1. rhombohedral Mg1 O6 Zn5 (R3), at p = 2 GPa: rigid-ion Morse (force field) atomic volume 12 Å³ per atom
2. monoclinic Al3 As1 P2 (Cm), using the Ga3P2As cell parameters: HSE06@PBE theoretical VBM–CBM gap 2.5 eV
3. Ga6 S3 Se2 Te1, free-standing 2D crystal, +1.6% uniaxial strain along the shortest lattice vector, other dimensions fixed: HSE06@PBE (remark: doubtful) EA 4.0 eV
4. orthorhombic As4 Fe4 K1 Rb1 (Cmmm): DFT (PBE) total DOS at the Fermi energy 0.880 states/eV per atom, near-E_F spin polarization -70.47 %, largest single-site spin moment (m_max) 0.942 μ_B
5. rhombohedral Ge1 O8 Zr3 (R-3m): DFT (PBEsol) theoretical VBM–CBM gap 2.2 eV
6. Nb2GeO6 (P-3m1): SevenNet-0 (machine-learned potential) elastic constant C44 95.92 GPa, Poisson's ratio (Voigt–Reuss–Hill average) 0.289, longitudinal sound speed in the polycrystalline material 6.748 km s⁻¹, aggregate shear-wave velocity V_S 3.677 km s⁻¹, Debye temperature derived from elastic moduli 547.4 K
7. orthorhombic O4 Ti1 W1 (Cmmm): DFT (PBE) total DOS at the Fermi energy 0.632 states/eV per atom, Voigt–Reuss–Hill shear modulus 109.7 GPa, modulus of elasticity (Hill average) 284.5 GPa
8. trigonal Al1 Mo2 N6 Zr3 (P3m1): SevenNet-l3i5 (machine-learned potential) ΔE_f -0.9 eV per atom